DFT-PBEsol gives CoAg (P2/m) a mean distance from the Ag site to its 12 nearest neighbours of 2.698 Å.
DFT-PBE gives TiTaAg2 (P2/m) a mean distance from the Ag site to its 12 nearest neighbours of 2.919 Å.